Simulation summary

Crystal & Symmetry & Case & Theory & net spin magnetic moment per cell [Bohr magnetons] & Maximum spin magnetic moment on a single atom [Bohr magnetons] \\
\hline
Al$_{5}$BP$_{6}$ & Cm & H$_\text{i}^{0}$ defect, simulation box of 36 atoms & SCAN & 1 & 0.278 \\